Calculated properties

BeAl$_{2}$SiN$_{4}$ (I-42m, No. 121) was studied in G0W0@r²SCAN, before the exciton, where its calculated E$_{g}$ (G0W0, no excitonic correction) equals 5.51 eV. Within G0W0@r²SCAN, before the exciton, CaZrGeO$_{5}$ (P-1, No. 2) is found to have a calculated E$_{g}$ (G0W0, no excitonic correction) of 6.44 eV. Y$_{2}$MgZrO$_{6}$ (P2$_{1}$/c, No. 14) was studied in G0W0@r²SCAN, before the exciton, where its calculated E$_{g}$ (G0W0, no excitonic correction) equals 6.83 eV. InAlO$_{3}$ (P6$_{3}$/mmc, No. 194) was studied in G0W0@r²SCAN, before the exciton, where its calculated E$_{g}$ (G0W0, no excitonic correction) equals 4.83 eV. K2NaYF6 (Fm-3m) was studied in G0W0@r²SCAN, before the exciton, where its calculated E$_{g}$ (G0W0, no excitonic correction) equals 11.00 eV. CaGeO$_{3}$ wollastonite (P-1, No. 2) was studied in G0W0@r²SCAN, before the exciton, where its calculated E$_{g}$ (G0W0, no excitonic correction) equals 6.58 eV. Within G0W0@r²SCAN, before the exciton, SrSiO3 (P-1) is found to have a calculated E$_{g}$ (G0W0, no excitonic correction) of 7.56 eV. LaYO3 (Ibca) was studied in G0W0@r²SCAN, before the exciton, where its calculated E$_{g}$ (G0W0, no excitonic correction) equals 5.76 eV.